Task: estimate the DFT-r2SCAN result for triiron tetraselenide (P-1).
Answer: DOS(E_F) 0.31 per eV per atom

Task: estimate the DFT-r2SCAN result for Co2Ni3Ir (Cmmm).
Answer: DOS(E_F) 0.58 per eV per atom

Task: estimate the DFT-r2SCAN result for Au4ZnIn (Imma).
Answer: DOS(E_F) 0.29 per eV per atom

Q: What does DFT-r2SCAN give for Y2CuZn (Fm-3m)?
A: The DOS(E_F) is 0.72 per eV per atom.

Task: estimate the DFT-r2SCAN result for Rh2HfGe (Cmcm).
Answer: DOS(E_F) 0.50 per eV per atom

Q: What does DFT-r2SCAN give for MgRh2Ga2 (P4/mbm)?
A: The DOS(E_F) is 0.26 per eV per atom.

Q: What does DFT-r2SCAN give for SrAg3Ge (P4/nmm)?
A: The DOS(E_F) is 0.41 per eV per atom.

Task: estimate the r²SCAN+rVV10 result for La6PtSb2 (P-62m).
Answer: DOS(E_F) 0.71 per eV per atom

Q: What does r²SCAN+rVV10 give for Sn5Sb4As (I4/mmm)?
A: The DOS(E_F) is 0.35 per eV per atom.

Task: estimate the r²SCAN+rVV10 result for Sr2InSnN (P21/m).
Answer: DOS(E_F) 0.041 per eV per atom

Q: What does DFT-r2SCAN give for Ba2RhAu3Sn4 (P-4m2)?
A: The DOS(E_F) is 0.56 per eV per atom.

Task: estimate the DFT-r2SCAN result for hexagonal Mn3Ge (P63/mmc).
Answer: DOS(E_F) 0.59 per eV per atom

Q: What does DFT-r2SCAN give for millerite (nickel monosulfide)?
A: The DOS(E_F) is 0.38 per eV per atom.

Q: What does DFT-r2SCAN give for Y3IrPdAgIn3 (P-6)?
A: The DOS(E_F) is 0.54 per eV per atom.

Q: What does DFT-r2SCAN give for Hf4NiSi (P4/mcc)?
A: The DOS(E_F) is 0.73 per eV per atom.

Task: estimate the DFT-r2SCAN result for Ca3Co4P4 (I-43m).
Answer: DOS(E_F) 0.29 per eV per atom

Task: estimate the DFT-r2SCAN result for TaW3 (R-3m).
Answer: DOS(E_F) 0.32 per eV per atom

Task: estimate the DFT-r2SCAN result for Sc2MnPtC (P4/mmm).
Answer: DOS(E_F) 0.33 per eV per atom

Q: What does DFT-r2SCAN give for Mg5ZnIn (P4/mmm)?
A: The DOS(E_F) is 0.37 per eV per atom.

Q: What does DFT-r2SCAN give for SrRhPtGe2 (P4/nmm)?
A: The DOS(E_F) is 0.39 per eV per atom.

Task: estimate the DFT-r2SCAN result for YIn2Ga (P4/mmm).
Answer: DOS(E_F) 0.44 per eV per atom

Q: What does DFT-r2SCAN give for SrNi2In (R-3m)?
A: The DOS(E_F) is 0.67 per eV per atom.

Q: What does DFT-r2SCAN give for CaPd5Sn3 (Cmcm)?
A: The DOS(E_F) is 0.40 per eV per atom.

Task: estimate the DFT-r2SCAN result for LiAu3Sn4 (P63mc).
Answer: DOS(E_F) 0.27 per eV per atom